pristine p(2×2)-reconstructed Si(100) with buckled dimers, surface Si atom (bonded to 3 Si, and to O of the adsorbate; 0.5 Å below the adsorbate-free surface's top heavy atom; one of 2 alike) beside intact adsorbed Ti(OMe)4, adsorbate coverage of 0.85 per nm² | r²SCAN on r²SCAN+rVV10 geometries | ground-state Bader charge of Si 0.38 e | atoms-in-molecules (AIM) charge on Si with the core vacancy present and its charge counted -0.45 e